Within an independent-particle absorption spectrum (r²SCAN+rVV10, shifted to HSE06's gap), K2NbP2 (Ibam) is found to have a photovoltaic efficiency limit for an absorber thickness of 50 nm of 16.0 %, a birefringence at 589 nm of 0.891, a refractive index at 589 nm of 2.39 and a calculated energy of the absorption threshold above the fundamental gap of 0.00 eV.
Within r²SCAN with independent particles and HSE06's gap, KPd2Se3 (R-3m) is found to have a photovoltaic efficiency limit for an absorber thickness of 50 nm of 22.4 %.
Within an independent-particle absorption spectrum (r²SCAN+rVV10, shifted to HSE06's gap), Na4HgP2 (R-3m) is found to have a photovoltaic efficiency limit for an absorber thickness of 50 nm of 7.3 %, a birefringence at 589 nm of 1.271, a refractive index at 589 nm of 2.87 and a calculated energy of the absorption threshold above the fundamental gap of 0.48 eV.
Within an independent-particle absorption spectrum (r²SCAN+rVV10, shifted to HSE06's gap), K5AuAs2 (P63/mmc) is found to have a photovoltaic efficiency limit for an absorber thickness of 50 nm of 10.0 %, a birefringence at 589 nm of 1.873, a refractive index at 589 nm of 3.36 and a calculated energy of the absorption threshold above the fundamental gap of 0.52 eV.
Within r²SCAN with independent particles and HSE06's gap, KCuTiTe3 (C2221) is found to have a photovoltaic efficiency limit for an absorber thickness of 50 nm of 16.6 %.
Within an independent-particle absorption spectrum (r²SCAN+rVV10, shifted to HSE06's gap), Sn2P2Se6 (P2_1/c) is found to have a photovoltaic efficiency limit for an absorber thickness of 50 nm of 11.2 %, a birefringence at 589 nm of 0.257, a refractive index at 589 nm of 3.81 and a calculated energy of the absorption threshold above the fundamental gap of 0.29 eV.
Within an independent-particle absorption spectrum (r²SCAN+rVV10, shifted to HSE06's gap), Rb2Na2BaP2 (R-3m) is found to have a photovoltaic efficiency limit for an absorber thickness of 50 nm of 13.3 %, a birefringence at 589 nm of 0.908, a refractive index at 589 nm of 2.91 and a calculated energy of the absorption threshold above the fundamental gap of 0.06 eV.
Within an independent-particle absorption spectrum (r²SCAN+rVV10, shifted to HSE06's gap), Cs2Au2BrCl5 (I4mm) is found to have a photovoltaic efficiency limit for an absorber thickness of 50 nm of 27.2 %, a birefringence at 589 nm of 0.347, a refractive index at 589 nm of 1.58 and a calculated energy of the absorption threshold above the fundamental gap of 0.05 eV.
Within r²SCAN with independent particles and HSE06's gap, ternary skutterudite Rh2Ge3S3 (R-3) is found to have a photovoltaic efficiency limit for an absorber thickness of 50 nm of 11.5 %.